| crystal | symmetry | method | remark | total-energy difference E − E(ordered P-4m2) [meV atom⁻¹] |
|---|---|---|---|---|
| HfZr3O8 | C2/c | PBEsol | - | -0.168 |
| Ga2PAs | Ima2 | GFN1-xTB (tight binding) | - | 1.635 |
| GaAlN2 | Ima2 | PBE | - | 1.977 |
| CuPt-ordered AlGaAs2 | R3m | PBE+D3(BJ) | doubtful: it includes the strain energy of another functional's geometry | -0.705 |
| Ga1 In1 Sb2 | F-43m | PBE+D3(BJ) | doubtful: it includes the strain energy of another functional's geometry | 6.482 |
| Al1 Ga1 Sb2 | R3m | PBE | - | -0.614 |
| Al1 Ga1 P2 | F-43m | PET-OMAD-S (machine-learned potential) | - | -1.168 |